Calculations on GeSc2Te4 (C2/m) with r2SCANh yield a calculated E_gap of 0.89 eV.
With DFT (r2SCAN), we obtain for the BeHgN4Si2(102) surface (I-4) a surface energy γ of 1.71 J/m².
With r2SCAN+rVV10, we obtain for IrPSe4 (P2/m) a net spin moment of 0.00 μB/atom.
With DFT (r2SCAN), we obtain for the (001) surface of Ba3Al10TiO20 (C2/m) (remark: may be polar) a surface energy γ of 1.65 J/m².
With r2SCAN+rVV10, we obtain for MgSnSb2 (I-42d) an E_form of -0.19 eV/atom.
Calculations on Bi3Se4 (R-3m) with r2SCAN+D4 yield a principal plasma energy ratio ħω_p,mid/ħω_p,max of 1, a flat-surface solar absorptance of 51 % and a difference in %R between polarizations (λ = 1064 nm) of 1 points.
Calculations on In4Se8Sn (R3m) with r2SCAN+rVV10 yield a V/N of 26.9 A^3/atom.
Calculations on GeRuSc (P-62m) with DFT (r2SCAN) yield a V/N of 16.1 A^3/atom.
Calculations on AgGaMgSe3 (Cm) with hybrid DFT (HSE06) yield a calculated E_gap of 1.25 eV.
Calculations on Bi2ClNdO4 (P4/mmm) with the Bethe-Salpeter equation for an X-ray absorption spectrum (on r2SCAN's bands) yield a BSE absorption cross-section at the first Cl K-edge peak of 0.20 Mb.
Calculations on 2H-SnS2 (P-3m1) with MPB, on r2SCAN with the gap of HSE06 yield a minimum pitch between two waveguides at 1310 nm of 1206 nm.
Calculations on 6H-silicon carbide (P6_3mc) with DFT (r2SCAN) yield an a-axis lattice thermal conductivity at 300 K (r2SCAN, phonon BTE) of 420.59 W/mK, a b-axis lattice thermal conductivity at 300 K from the Boltzmann transport equation with r2SCAN of 420.59 W/mK, a r2SCAN BTE lattice thermal conductivity along c at 300 K of 267.30 W/mK, a Λ at κ_cum/κL = 0.5 (r2SCAN phonon BTE, 300 K) of 640.1 nm, a direction-averaged phonon thermal conductivity of the isotopically pure crystal at 300 K from the Boltzmann transport equation with r2SCAN of 416.91 W/mK and a fractional four-phonon contribution to the inverse lifetime of heat-carrying phonons at 300 K from Boltzmann transport theory at the r2SCAN level of 1.1 %. Measurements on it find a thermal conductivity of 4.9 W/(cm K) (6H, in the basal plane, 298 K) and a thermal conductivity of 273 W/(m K) (6H, single crystal, along c, 300 K, semi-insulating).
Calculations on Ag2Ga2SeTe3 (C2) with r2SCAN+rVV10 yield a max. principal κL (300 K, BTE, r2SCAN) of 1.10 W/mK.
Calculations on Mg2Mo3O8 (P6_3mc) with AMSET without the carriers' screening of phonons (r2SCAN's bands fitted to HSE06's, with spin-orbit coupling) yield a relative contribution of polar optical phonons to electron scattering in the pure crystal at 900 K of 93 %, a thermoelectric power factor (PF) anisotropy ratio, best/worst axis, with electron doping optimised for the best axis (AMSET, T = 900 K) of 9.1, a maximum n-type power factor along the best axis at 900 K (AMSET) of 1.9 μW/(cm K²), an electron conductivity σn at 900 K (10¹⁹ electrons/cm³, AMSET) of 0.00 S/cm and an AMSET-calculated mobility at 900 K for an electron concentration of 10¹⁹ cm⁻³ of 0.0 cm²/Vs.
With HSE06, with r2SCAN's spin-orbit correction, we obtain for HfO6Si2 (C2/c) (wavelength: 248, thickness: 2000, diameter: 80, bias: 5, gap: HSE06, bands: semilocal, hole mobility: 29) (remark: with an input set by hand) a calculated energy gap of the photodiode's absorbing layer of 7.42 eV.
Calculations on Ta6Mo5Pt (Immm) with DFT (r2SCAN) yield an E_form of -0.31 eV/atom.
Calculations on the (011) surface of LiSrTa2O6F (Imma) with DFT (r2SCAN) (remark: may be polar) yield a surface energy γ of 2.23 J/m².
Calculations on the P3Pd2Sr3(10-11) surface (P-62m) with DFT (r2SCAN) yield a surface energy γ of 0.88 J/m².
Calculations on the Bi2RhSr(105) surface (Immm) with r2SCAN+rVV10 (remark: perhaps lowered by a distortion) yield a surface energy γ of 0.65 J/m².
With phonons alone in PBEsol, at 300 K, we obtain for AlNTi2 MAX phase an electron mean free path at 300 K of 8.7 nm.
Calculations on La3NSi (Pnma) with r2SCAN+rVV10, for the best-conducting or the mean polarisation (remark: above a zero of ε1 at 1.11 eV that is too damped to count) yield a ħω_p of the lowest plasmon (most conductive polarisation or polarisation average) of 11.94 eV.
With hybrid DFT (HSE06), we obtain for CsN2P (C2/c) a calculated E_gap of 4.71 eV.
Calculations on AgNa3S2 (R-3c) with hybrid DFT (HSE06) yield a calculated direct gap Eg^dir of 3.72 eV, a density of 2.84 g/cm³ and a formation energy ΔEcp relative to the most competing phases of 38 meV/atom.
With r2SCAN+rVV10, we obtain for the LaN4PZn2(102) surface (I-42m) a surface energy γ of 1.79 J/m².